## InAl3As4 (P-43m), Sn on Al's site, an ordered alloy
DD-RSH-CAM results
remark: a lower state may be missing; a charge may not be stable; this method missed its lab check on levels
0–0 transition energy for hole capture starting from charge state 0: 2.01 eV
relaxation energy for hole capture in charge state 0: 0.21 eV
average vibrational quantum for hole capture by a center of charge 0: 28 meV
lower bound on the electron–phonon coupling strength (Huang–Rhys S) for hole capture at defect charge 0: 7.3
classical energy barrier for hole capture by multiphonon emission at charge 0: 3.92 eV
free-to-bound emission peak (radiative hole capture, initial q = 0): 1.80 eV

## amorphous In-Ga-Zn oxide (In:Ga:Zn = 3:1:1), O atom (bonded to 4 In; 2.62 Å from the defect) at interstitial H (charge +1; as a hydroxyl; nearest metals In at 2.6 Å, Ga at 2.7 Å, In at 2.7 Å, In at 2.9 Å and In at 3.0 Å)
LAK on r²SCAN geometries results
remark: such values missed their lab check; a learned potential made the glass
C_Q(¹⁷O): -3.14 MHz

## amorphous indium-gallium oxide (1:1 In:Ga), Ga atom (neighbours O at 1.84, 1.89, 1.92 and 2.01 Å; H at 1.71 Å; nearest metal Ga at 2.90 Å; 1.71 Å from the defect) at interstitial H (charge -1; as H on metal; nearest metals Ga at 1.7 Å, Ga at 2.0 Å, In at 3.1 Å, In at 3.1 Å and In at 3.3 Å)
r2SCAN meta-GGA results
remark: such values missed their lab check; a learned potential made the glass; usually not the lowest form at this charge; the sign means little, as η is near 1
C_Q (e²qQ/h) of ⁷¹Ga: 9.4 MHz
η_Q: 1

## the gas-phase protolysis RhClI2 + HI → RhI3 + HCl
r²SCAN-D4//ωB97X-D3(BJ) results
remark: the same calculation in ωB97M-V missed its lab check on transition metals' reaction enthalpies; a ground state's spin is unsure
molar reaction enthalpy Δ_rH at T = 298 K: -48.0 kJ mol⁻¹

## substitutional bismuth on an niobium site in a-Ni60Nb40, unweighted average over sites
PBEsol on r²SCAN geometries results
remark: not checked against measurements; a learned potential made the glass; only 2 sites gave a value
formation energy of the substitutional atom, bulk Bi and Nb references: 0.90 eV

## rutile TiO2 (P42/mnm), Mo on Ti's site, charge +1, spin 1/2, about Cs symmetry, nucleus: Mo with 6 O at 1.79 to 2.09 Å, part of the defect and with the most spin
r²SCAN on HSE06 geometries results
remark: transition-metal guests' couplings missed their lab check; its structure isn't quite that of the measured centre; the orbital term is left out, and may be large
⁹⁵Mo Fermi contact coupling: 66.2 MHz
molybdenum-95 axial hyperfine coupling b (A∥ = a + 2b): 29.1 MHz

## cyclo-C(CH3)CH(O)CHCCH adsorption structure on Ir(100)
rev-vdW-DF2 results
remark: this method missed its lab check
formation energy relative to CH4(g), H2O(g) and H2(g): 5.27 eV

## bixbyite In2O3 (Ia-3), N on O's site next to Zn on In's site, charge +3, spin 1/2, on the In site with 6 O at a mean 2.19 Å, about C1 symmetry, nucleus: In with 6 O at 2.11 to 2.29 Å, 3.1 Å from the atom with the most spin
HSE06 hybrid DFT results
remark: the isotropic part lacks core polarization
¹¹⁵In isotropic hyperfine constant: 81.7 MHz
axial component of the ¹¹⁵In hyperfine tensor, (A∥ − a_iso)/2: 5.94 MHz

## the reaction CH3CHCH2* → CH2CHCH2* + H* on Si-terminated PtSi(011) (axes b < a < c) precovered with 15.8 Si per nm², 1.58 nm² cell
harmonic transition-state theory on RPBE//rev-vdW-DF2 results
remark: the barrier may be too high, as the path starts above the reactants' lowest state; the surface itself rearranges; the search may have missed a lower arrangement of the layer
log10 of the reaction probability per gas-surface collision at 300 °C: -10.9

## Si2H6(ads) on freestanding ML-WS2, undissociated, 0.72 molecules/nm²
ωB97M-V//r²SCAN+rVV10 results
remark: not checked against measurements
adsorption energy E_ads (negative = exothermic): -0.38 eV

## rhombohedral (R3m) InGaZnO4 in which 6.25% of the Ga is replaced by Lu ([Lu] = 7.7×10²⁰ cm⁻³), Ga and Zn segregated into different layers, q = 0 dopants in a periodic supercell, cell fixed at the host r2SCAN lattice, dopant site 3m
r2SCAN meta-GGA results
remark: not checked against measurements
average Lu nearest-neighbor distance: 2.095 angstrom
min. NN distance of Lu: 2.067 angstrom
longest Lu nearest-neighbor bond length: 2.147 angstrom
Lu off-centering distance: 0.03 angstrom
mean undoped-host bond length at the substitution site: 1.932 angstrom

## monoclinic zirconia (#14), N_O-Ca_Zr complex, charge +2, spin 1/2, on the O site with 3 Zr at a mean 2.09 Å, about C1 symmetry, nucleus: Zr with 7 O at 2.04 to 2.49 Å, 3.41 Å from the atom with the most spin
DD-PBE0 on HSE06 geometries results
remark: the isotropic part lacks core polarization
axial hyperfine parameter b of ⁹¹Zr (defined by A∥ = a + 2b): -1.52 MHz

## gas-phase ligand-exchange reaction Rh(CH3)2Cl + Al(CH3)3 → Rh(CH3)3 + Al(CH3)2Cl
collision theory for hard spheres 5 Å across results
remark: not checked against measurements; no saddle was found, and the real rate may be far lower; one step's saddle wasn't found in DFT
log10 of an upper limit on the rate constant (cm³ molecule⁻¹ s⁻¹) at 100 °C in the high-pressure limit: -9.5
log10 of an upper limit on the rate constant (cm³ molecule⁻¹ s⁻¹) at 200 °C in the high-pressure limit: -9.5
log10 of an upper limit on the rate constant (cm³ molecule⁻¹ s⁻¹) at 300 °C in the high-pressure limit: -9.4
log10 of an upper limit on the rate constant (cm³ molecule⁻¹ s⁻¹) at 400 °C in the high-pressure limit: -9.4

## clean MgO(100) surface, Ga atom (bonded to 3 C, and to O of the surface) of intact adsorbed GaEt3, 0.71 nm⁻² coverage
HSE06 ΔSCF on r²SCAN+rVV10 geometries results
remark: its lab check passed, but had no case like this; its calibration, in a metal, may not carry over
Ga 2p3/2 core ionization energy (relative to the vacuum level of the surface with no adsorbate, calibrated using one experimental peak): 1120.65 eV

## amorphous phase of In-Ga-Zn-O with 1:2:1 cation stoichiometry, O atom (bonded to 1 In and 2 Ga; 3.32 Å from the defect) at interstitial H (charge -1; as a hydroxyl; nearest metals In at 2.6 Å, In at 2.6 Å, Ga at 2.7 Å, Ga at 2.8 Å and Ga at 3.0 Å)
HSE06 on r²SCAN geometries results
remark: such values missed their lab check; a learned potential made the glass; metals trap two of the electrons, and in HSE06 such forms are almost never as stable as charge +1; includes a lasting rearrangement of the glass
C_Q(¹⁷O): 5.24 MHz

## amorphous gallium-zinc oxide (2:1 Ga:Zn), Zn atom (bonded to 4 O; 3.30 Å from the defect) at an O vacancy with one H 3.4 Å away (charge +1; as H on metal; the missing O was bonded to 2 Ga and 1 Zn; the metals nearest to the vacant site are Ga at 1.7 Å, Ga at 2.0 Å, Zn at 2.1 Å, Ga at 3.3 Å and Zn at 3.4 Å)
HSE06 on r²SCAN geometries results
remark: such values missed their lab check; a learned potential made the glass
⁶⁷Zn quadrupole coupling C_Q (eQV_zz/h): 16.0 MHz

## HfO2 (Pca21), In on Hf's site, charge 0, spin 1/2, about C1 symmetry, nucleus: Hf with 7 O at 2.09 to 2.24 Å, 3.54 Å from the atom with the most spin
HSE06 hybrid DFT results
remark: a lower, rearranged state exists; the electron may be partly the host's own; the isotropic part lacks core polarization
¹⁷⁷Hf Fermi contact hyperfine interaction: -12.0 MHz
¹⁷⁷Hf anisotropic hyperfine parameter b (A∥ = a + 2b): -0.38 MHz

## bare Al(111), intact adsorbed TaCl5, coverage 0.91 per nm²
r²SCAN on r²SCAN+rVV10 geometries results
Φ (with adsorbate): 5.40 eV

## Li/P co-doped zinc-blende AlN (16.7% Li and 16.7% P, as fractions of cation sites), stress-free, Al32Li8P8N48 SQS supercell, one configuration
r2SCAN meta-GGA results
remark: not checked against measurements
a: 4.334 angstrom

## step (CH3)3CNH2* + O* → CH3C(CH2)(CH3)NH2* + OH* on Ru(0001) with a preadsorbed O coverage of 9.8 nm⁻², 1.02 nm² surface supercell
harmonic transition-state theory on RPBE//rev-vdW-DF2 results
remark: may be too fast, as any rise to the separated fragments isn't counted
log10 of the forward rate constant in site⁻¹ s⁻¹ at 200 °C and unit coverages: -8.8
log10 of the forward rate constant in site⁻¹ s⁻¹ at 300 °C and unit coverages: -5.2
log10 of the forward rate constant in site⁻¹ s⁻¹ at 400 °C and unit coverages: -2.6

## amorphous phase of In-Ga-Zn-O with 1:4:1 cation stoichiometry, O atom (neighbours Ga at 1.90 Å (which has 4 O), Ga at 1.99 Å (5 O), In at 2.14 Å (6 O), In at 2.60 Å (5 O); 2.51 Å from the defect) at an O vacancy (charge 0; the missing O was bonded to 1 In and 2 Ga; nearest metals Ga at 1.3 Å, In at 1.9 Å, Ga at 2.0 Å, Zn at 3.3 Å and Ga at 3.4 Å), broadening of 1 eV, energy axis shifted so the ZnO peak matches experiment
r²SCAN with half a core hole results
remark: not checked against measurements; a learned potential made the glass
O K-edge XAS peak cross-section (1st of 3 peaks): 1.27 Mb
oxygen K-edge photoabsorption cross section at peak 2 of 3: 0.68 Mb
O K-edge XAS peak height (absolute cross section, 3rd of 3 peaks): 0.80 Mb

## reaction H2* → 2 H* on Al-terminated γ-TiAl(110) precovered with 13.9 N per nm², 1.37 nm² surface supercell
rev-vdW-DF2 results
remark: this method missed its lab check on clean surfaces' barriers; the surface itself rearranges; the layer rearranges into a lower form than its reference; an adsorbed state may be short-lived; the layer has a lower arrangement that the search missed; counts from the reactant's rearranged layer; the top may be too high, as its layer is in a higher form than the reactant's; may include a further rebuilding of the surface; a lower path may have been missed
E_a from the adsorbed reactant: 0.52 eV

## a-SiO2/a-InGaZnO4 stack (model 2), added F atom (bonded to 2 In at 2.10 to 2.24 Å with an angle of 111°; 0.9 Å into the amorphous InGaZnO4 from the interface) at an O vacancy with added 2 F (charge 0; at the interface) in a stack
HSE06 ΔSCF results
remark: atoms' shifts narrowly missed their lab check; one small model of the interface
F 1s core-level binding energy referenced to the a-InGaZnO4 VBM (calibrated against one experimental line): 681.86 eV

## Hf–O bond cleavage in Hf(OH)3-OHf(OH)3 (a cluster model of HfO2) by H3PO4 in aqueous solution, 4 additional explicit waters, etchant concentration 1 mol/L, via initial coordination of the entering group to the metal
B3LYP-D4/C-PCM results
remark: this method missed its lab check; the metal has fewer neighbors than in many solids, so may react far more easily than its film; the metal may hold too few waters; ωB97M-V's barriers on metals are below measured ones; forms with a further bridge, which can be much lower, were left out
Gibbs free energy increase at 25 °C between the two points that define the ωB97M-V barrier: 41.9 kJ mol⁻¹